{"formula": "Y6BiP3Se2", "sg": "C2/m", "xc": "r²SCAN", "states at the Fermi level [per eV per atom]": 0.32}
{"formula": "Sr2CaAu", "sg": "Pnma", "xc": "r²SCAN", "volume [Å³ per atom]": 38.4}
{"formula": "Pb3(AsO4)2 (lead orthoarsenate)", "sg": "#166", "xc": "HSE", "calculated band gap [eV]": 4.27}
{"formula": "Mo3CrGa2C2", "sg": "#156", "xc": "r²SCAN", "electrons per atom (filled shells, Ga 4p)": 2.1, "band centre from the Fermi level (filled shells, Ga 4p) [eV]": -3.56, "electrons per atom (filled shells, C 2p)": 3.1, "band centre from the Fermi level (filled shells, C 2p) [eV]": -5.34}
{"formula": "C14H8CuF4N4O4", "sg": "#2", "xc": "r2SCAN+rVV10 shifted to the HSE06 gap", "refractive index at long wavelengths": 1.70, "electronic permittivity": 2.88, "refractive index at 589 nm": 1.73, "birefringence at long wavelengths": 0.288, "birefringence at 589 nm": 0.316, "Abbe number": 31}
{"formula": "Dy3CuSiSe7", "sg": "#173", "xc": "r²SCAN", "mean electron effective mass [electron masses]": 0.74}
{"formula": "CH4NaO7P2Sm", "sg": "P21/c", "xc": "HSE", "remark": "4f levels left out", "calculated least direct gap [eV]": 7.27}
{"formula": "Ba3V2O8 (barium orthovanadate)", "sg": "#166", "xc": "r²SCAN", "mean Bader basin volume (Ba) [Å³]": 23.1, "mean Bader basin volume (V) [Å³]": 7.4, "mean Bader basin volume (O) [Å³]": 15.3}
{"formula": "Mg4CrRh5", "sg": "#123", "xc": "r²SCAN", "electrons per atom (filled shells, Cr 3d)": 4.8, "band centre from the Fermi level (filled shells, Cr 3d) [eV]": -2.23, "electrons per atom (filled shells, Rh 4d)": 8.7, "band centre from the Fermi level (filled shells, Rh 4d) [eV]": -2.09}
{"formula": "Ca2RhTiO6", "sg": "#14", "xc": "r²SCAN", "states at the Fermi level [per eV per atom]": 0.40}
{"formula": "GeNF", "sg": "Cmc21", "xc": "r2SCAN+rVV10", "electrons per atom (filled shells, Ge 4s)": 0.8, "band centre from the valence band top (filled shells, Ge 4s) [eV]": -10.01, "electrons per atom (filled shells, Ge 4p)": 1.1, "band centre from the valence band top (filled shells, Ge 4p) [eV]": -4.55, "electrons per atom (filled shells, N 2p)": 4.4, "band centre from the valence band top (filled shells, N 2p) [eV]": -3.05}
{"formula": "HgNiF2", "sg": "#43", "xc": "HSE", "calculated band gap [eV]": 1.40}
{"formula": "Y5Pd2Pt", "sg": "#140", "xc": "r²SCAN", "electrons outside the atoms per formula unit": 0.02}
{"formula": "YIrCu", "sg": "#74", "xc": "r²SCAN", "calculated band gap with spin-orbit coupling [eV]": 0.00}
{"formula": "Zr13Fe2", "sg": "#2", "xc": "r²SCAN", "net magnetic moment [μB per atom]": 0.00}
{"formula": "V5NiPd4", "sg": "#123", "xc": "r²SCAN", "plasma frequency [eV]": 3.84, "rms Fermi velocity [×10⁵ m/s]": 2.93, "resistivity times mean free path [×10⁻¹⁶ Ω m²]": 10.8, "lowest plasma frequency [eV]": 3.81, "highest plasma frequency [eV]": 3.88, "resistivity times mean free path along best axis [×10⁻¹⁶ Ω m²]": 10.5}
{"formula": "Cs2Pa3IrO12", "sg": "C2/m", "xc": "r²SCAN", "formation energy [eV per atom]": -2.71}
{"formula": "Ag3In3SnS8", "sg": "#166", "xc": "r²SCAN", "band centre from the valence band top (filled shells, Sn 5s) [eV]": -8.07, "electrons per atom (filled shells, Sn 5p)": 2.0, "electrons per atom (filled shells, S 3p)": 4.7, "band centre from the valence band top (filled shells, S 3p) [eV]": -2.86}
{"formula": "Ti5Ru6Sb", "sg": "#71", "xc": "r²SCAN", "states at the Fermi level per eV per atom of its element (Ti 3d)": 0.39, "states at the Fermi level per eV per atom of its element (Ru 4d)": 0.13, "states at the Fermi level per eV per atom of its element (Sb 5s)": 0.005, "states at the Fermi level per eV per atom of its element (Sb 5p)": 0.009}
{"formula": "CuCr(PO4)2", "sg": "P21/m", "xc": "r2SCAN+U", "distance to the next valence band of its spin [eV]": 0.00}
{"formula": "RhPdCu3", "sg": "#8", "xc": "r²SCAN", "mean interband ε2 from 800 to 2500 nm": 64}
{"formula": "Sr3InTi2O9", "sg": "#164", "xc": "HSE", "calculated band gap [eV]": 0.00}
{"formula": "MgSc2F8", "sg": "#12", "xc": "r²SCAN", "mean Bader basin volume (Mg) [Å³]": 4.5, "mean Bader basin volume (Sc) [Å³]": 8.1, "mean Bader basin volume (F) [Å³]": 13.6}
{"formula": "Sr3AgBiO6", "sg": "R-3c", "xc": "r²SCAN", "gap slope with pressure [meV/GPa]": 18.2, "calculated gap slope with log volume [eV]": -1.64, "calculated least direct gap slope with log volume [eV]": -2.46, "hydrostatic bulk modulus [GPa]": 90.6}